Computed values

Formula, Space group, Case, Method, Remark, Specific surface energy [J/m2], experiment
Zr₅Ti₄Ir₄(110), "I4/m, tetragonal", 7.5-Å-thick slab, r2SCAN+SOC, doubtful: it includes the strain energy of another functional's geometry, 2.24, -
GaSb, P42/mnm, "(001) surface, 4.3 Å film", vdW-DF2, doubtful: it includes the strain energy of another functional's geometry, 0.32, -
CaAu2GaAl, P4/nmm, "(100) surface, 8.6 Å film", HSE06 hybrid DFT, doubtful: it includes the strain energy of another functional's geometry, 0.94, -
A-type yttria(101̄1), -, 5.5-Å-thick slab, DFT (PBEsol), -, 1.63, "Y2O3 (cubic, Ia-3): mean surface energy = 1.66 J/m² (surface enthalpy)"
Al₂Si₂O₇(010), "P2₁/c, monoclinic", 14.0-Å-thick slab, PBEsol+D3(BJ), doubtful: it includes the strain energy of another functional's geometry, 1.34, -
RbNa2Bi, Pmmn, "(100) surface, 10.9 Å film", vdW-DF, doubtful: it includes the strain energy of another functional's geometry, 0.38, -
W₂MoGe₃Si₃(110), "I4mm, tetragonal", 9.2-Å-thick slab, HSE06 hybrid DFT, doubtful: it includes the strain energy of another functional's geometry, 2.24, -
Cr₈Ru₅(101̄1), "R3̄m, rhombohedral", 3.9-Å-thick slab, mBEEF, doubtful: it includes the strain energy of another functional's geometry, 2.86, -